First-principles data

Q: What does r²SCAN+rVV10 give for SiH3(NSi2H6) adsorbed on a full inhibitor layer of aniline (bound by aniline → C6H6N* + ½ H2; 5.4 per nm²), less one molecule per cell, on bare Cu(111) (1.48 nm² cell)?
A: The shortest Si–H distance between the molecule and an inhibitor (Si in the molecule, H in the inhibitor) is 3.01 Å, the Δz of the precursor's Si from the undisturbed layer's top heavy atom, positive above it is 2.9 Å and the adsorbate net charge from Bader analysis is 0.00 e.

Q: What does r²SCAN+rVV10 give for bis(diethylamino)silane adsorbed on a full inhibitor layer of aniline (bound by aniline → C6H6N* + ½ H2; 2.7 per nm²) on bare W(110) (1.48 nm² cell)?
A: The shortest Si–H distance between the molecule and an inhibitor (Si in the molecule, H in the inhibitor) is 2.86 Å, the Δz of the precursor's Si from the undisturbed layer's top heavy atom, positive above it is 0.3 Å and the adsorbate net charge from Bader analysis is 0.00 e.

Task: estimate the r²SCAN+rVV10 result for SiH3(NSi2H6) adsorbed on a full inhibitor layer of aniline (bound by aniline → C6H6N* + ½ H2; 4.5 per nm²) on pristine (100) surface of TiN (1.78 nm² of surface per supercell) (remark: its electronic state is in doubt).
Answer: shortest Si–H distance between the molecule and an inhibitor (Si in the molecule, H in the inhibitor) 2.95 Å, Δz of the precursor's Si from the undisturbed layer's top heavy atom, positive above it 3.2 Å and adsorbate net charge from Bader analysis 0.00 e

Task: estimate the r²SCAN+rVV10 result for bis(diethylamino)silane adsorbed on a full inhibitor layer of butanethiol (bound by BuSH → C4H9S* + ½ H2; 5.7 per nm²), less one molecule per cell, on clean Ru(0001) (1.57 nm² of surface per supercell).
Answer: shortest Si–H distance between the molecule and an inhibitor (Si in the molecule, H in the inhibitor) 3.05 Å, Δz of the precursor's Si from the undisturbed layer's top heavy atom, positive above it 1.3 Å and adsorbate net charge from Bader analysis 0.01 e